Computed values

I6 O1 Sr4 [P6_3mc, #186] was studied in r²SCAN+rVV10 shifted to the HSE06 gap, where its static index of refraction (electronic only) equals 2.03, its high-frequency relative permittivity equals 4.12, its optical constant n at 589 nm equals 2.09, its birefringence Δn at long wavelengths equals 0.004, its optical birefringence at 589 nm equals 0.004 and its Abbe number V_d equals 23.
Within r²SCAN+rVV10 shifted to the HSE06 gap, Ca1 I6 Sb1 Tl1 [P312, #149] is found to have a static index of refraction (electronic only) of 2.36, a high-frequency relative permittivity of 5.55, an optical constant n at 589 nm of 2.61, a birefringence Δn at long wavelengths of 0.000, an optical birefringence at 589 nm of 0.002 and a photon energy at which the direct absorption coefficient reaches 1 μm⁻¹ of 2.83 eV.
CHN5O3 [Cc, #9] was studied in r²SCAN+rVV10 shifted to the HSE06 gap, where its static index of refraction (electronic only) equals 1.76, its high-frequency relative permittivity equals 3.10, its optical constant n at 589 nm equals 1.80, its birefringence Δn at long wavelengths equals 0.291, its optical birefringence at 589 nm equals 0.323 and its Abbe number V_d equals 25.
Ac2PH2I [P-3m1] was studied in r²SCAN shifted to the HSE06 gap, where its static index of refraction (electronic only) equals 2.61, its high-frequency relative permittivity equals 6.82, its optical constant n at 589 nm equals 2.89, its birefringence Δn at long wavelengths equals 0.011, its optical birefringence at 589 nm equals 0.006 and its photon energy at which the direct absorption coefficient reaches 1 μm⁻¹ equals 2.49 eV.
NaUI4Cl2 [C2] was studied in r²SCAN+U shifted to the HSE06 gap, where its static index of refraction (electronic only) equals 2.07, its high-frequency relative permittivity equals 4.30, its optical constant n at 589 nm equals 2.57, its birefringence Δn at long wavelengths equals 0.128, its optical birefringence at 589 nm equals 0.175 and its photon energy at which the direct absorption coefficient reaches 1 μm⁻¹ equals 1.98 eV.
Within r²SCAN shifted to the HSE06 gap, Al2 B28 Ca1 [P1, #1] is found to have a static index of refraction (electronic only) of 2.96, a high-frequency relative permittivity of 8.77, an optical constant n at 589 nm of 3.19, a birefringence Δn at long wavelengths of 0.045, an optical birefringence at 589 nm of 0.124 and a photon energy at which the direct absorption coefficient reaches 1 μm⁻¹ of 1.88 eV.
B3 Ca5 F1 O9 [Cm, #8] was studied in r²SCAN shifted to the HSE06 gap, where its static index of refraction (electronic only) equals 1.65, its high-frequency relative permittivity equals 2.71, its optical constant n at 589 nm equals 1.66, its birefringence Δn at long wavelengths equals 0.040, its optical birefringence at 589 nm equals 0.042 and its Abbe number V_d equals 63. In the lab, B3 Ca5 F1 O9 (Cm) shows a size of the birefringence of 0.053 (single crystal, at 589 nm).
Sr-åkermanite (Sr2MgSi2O7) [P-42_1m, #113] was studied in r²SCAN shifted to the HSE06 gap, where its static index of refraction (electronic only) equals 1.63, its high-frequency relative permittivity equals 2.65, its optical constant n at 589 nm equals 1.64, its birefringence Δn at long wavelengths equals 0.012, its optical birefringence at 589 nm equals 0.013 and its Abbe number V_d equals 67.
Within r²SCAN+rVV10 shifted to the HSE06 gap, Br6 Li1 Sr2 Tl1 [R3, #146] is found to have a static index of refraction (electronic only) of 1.82, a high-frequency relative permittivity of 3.31, an optical constant n at 589 nm of 1.86, a birefringence Δn at long wavelengths of 0.018, an optical birefringence at 589 nm of 0.019 and an Abbe number V_d of 27.
Within r²SCAN shifted to the HSE06 gap, Ca1 Cs2 O12 P4 [I-4, #82] is found to have a static index of refraction (electronic only) of 1.57, a high-frequency relative permittivity of 2.47, an optical constant n at 589 nm of 1.58, a birefringence Δn at long wavelengths of 0.018, an optical birefringence at 589 nm of 0.019 and an Abbe number V_d of 77.
Al2 Ca1 Te4 [Cccm, #66] was studied in r²SCAN+rVV10 shifted to the HSE06 gap, where its static index of refraction (electronic only) equals 2.69, its high-frequency relative permittivity equals 7.25, its optical constant n at 589 nm equals 2.94, its birefringence Δn at long wavelengths equals 0.203, its optical birefringence at 589 nm equals 0.263 and its photon energy at which the direct absorption coefficient reaches 1 μm⁻¹ equals 3.06 eV.
Within r²SCAN+rVV10 shifted to the HSE06 gap, Cl6 Ir1 K1 Mg1 [P-31c, #163] is found to have a static index of refraction (electronic only) of 1.79, a high-frequency relative permittivity of 3.19, an optical constant n at 589 nm of 1.82, a birefringence Δn at long wavelengths of 0.029, an optical birefringence at 589 nm of 0.035 and an Abbe number V_d of 30.